Crystal	Space group	Case	Functional	Remark	Result
AgAuCuIn	Pmm2	2 + 2 superlattice	WC	-	density of states within about 0.4 eV of the Fermi energy 0.286 states/eV per atom
CoIr	P-6m2	1 + 1 superlattice	DFT-PBE	not the ground state	magnetic moment 0.9 μB per atom